Crystal  Space group  Case  Theory  Remark  Result
ordered Li0.5Na0.5TaSe3  Amm2, no. 38  -  DFT-r2SCAN  -  cell length a 8.045 Å; lattice parameter b 7.416 Å; length of lattice vector c 11.58 Å; ρ 4.161 g/cm3; mean NN distance 2.467 Å; avg. distance from Ta to its 4 NNs 2.411 Å
Y5B  R-3m, no. 166  -  MACE-MPA-0 (machine-learned potential)  -  B_0 40 GPa
Ir5WTi6  Cmmm, no. 65  -  SevenNet-0 (machine-learned potential)  doubtful: it relaxed to a cell whose proportions differ from the given one's by over 8%  E_f -0.80 eV per atom
Ge3SSeTe  Imm2, no. 44  -  DFT-PBEsol  -  E_f -0.17 eV per atom
CeKCsI5Br  Cm, no. 8  2 + 2 superlattice  DFT-PBEsol  -  volume per atom 43.0 Å3/atom
Bi2Eu2Sr  P-3m1, no. 164  -  DFT-HSE06  -  net magnetization 2.80 Bohr magnetons per atom
GaInSSe2  -  two-dimensional crystal, two layers, turned 180°, Se over Ga  rev-vdW-DF2  doubtful: the k-mesh, or the interpolation on it, may be too coarse  electron work function 4.41 eV
YTaS4  P2/m  -  SevenNet-0+D3(BJ) (machine-learned potential)  -  volume per atom 22.2 Å3/atom